- SrPd3Si2 (P6/mmm): r²SCAN average Sr Bader charge 1.43 e, average Pd Bader charge -0.71 e, average Si Bader charge 0.35 e